[r2SCAN meta-GGA] magnesium selenide (MgSe) (space group #160), point defect I_Se (site 3 of 3), 1 in 12: cell spin magnetic moment = 1 μ_B, largest single-site spin moment (m_max) = 0.050 μ_B
[DFT (PBEsol)] rubidium iridium oxide (Rb4IrO4) (space group #12), point defect O_i^{0}, 36-atom cell (remark: doubtful: the moment doesn't fit the electron count, so bands are partly filled on this k-mesh): cell spin magnetic moment = 11.22 μ_B, largest single-site spin moment (m_max) = 1.206 μ_B
[DFT (PBEsol)] Ni, point defect Sb_Ni, 1 in 27 (remark: doubtful): cell spin magnetic moment = 13.45 μ_B
[r2SCAN+rVV10] potassium iron titanium oxide (KFeTi2O6) (space group #15), point defect S_O (site 3 of 3), 1 in 24 (remark: not the ground state): cell spin magnetic moment = 20 μ_B, largest single-site spin moment (m_max) = 3.806 μ_B
[r2SCAN+D3(BJ)-ATM] SiO2 (space group #9), point defect Br_O (site 2 of 4), 1 in 24: cell spin magnetic moment = 1 μ_B, largest single-site spin moment (m_max) = 0.139 μ_B
[optB88-vdW] LiAlP2S6, Pb substituting for P in a sheet, 1 in 8: cell spin magnetic moment = 0.994 μ_B, largest single-site spin moment (m_max) = 0.208 μ_B
[r2SCAN+rVV10] scheelite-type ScVO4, point defect Pb_V, 1 in 4: cell spin magnetic moment = 1 μ_B, largest single-site spin moment (m_max) = 0.215 μ_B
[Hartree-Fock] Pb3O4 (space group P42/mbc), Bi substituting for Pb (6-fold site), 1 in 12 (remark: doubtful: a hybrid seldom loses a moment, so this one has probably kept a false state from its start): cell spin magnetic moment = 0.000 μ_B, largest single-site spin moment (m_max) = 0.000 μ_B
[mBJ] magnesium fluoride (MgF2) (space group #60), point defect Bi_Mg, 1 in 8: cell spin magnetic moment = 1 μ_B, largest single-site spin moment (m_max) = 0.523 μ_B
[r2SCAN meta-GGA] silver lead tin chloride (Ag2PbSnCl6) (space group #146), point defect V_Ag^{0} (site 1 of 2), 30-atom cell: cell spin magnetic moment = 1 μ_B, largest single-site spin moment (m_max) = 0.269 μ_B
[r2SCAN+D3(BJ)] SrCdSbBr (space group #166), point defect H_i^{0}, 32-atom cell: cell spin magnetic moment = 1 μ_B, largest single-site spin moment (m_max) = 0.148 μ_B
[r2SCAN+D3(BJ)-ATM] MgCd2HgS4 (space group I-42m), P substituting for S, 1 in 16 (remark: doubtful): cell spin magnetic moment = 0.332 μ_B, largest single-site spin moment (m_max) = 0.109 μ_B